DFT results

DFT (r2SCAN) gives Y5TaN6 in No. 194 a bulk modulus of 195 GPa.
DFT (r2SCAN) predicts that BaCu2S2 in No. 62 has a bulk modulus of 73 GPa.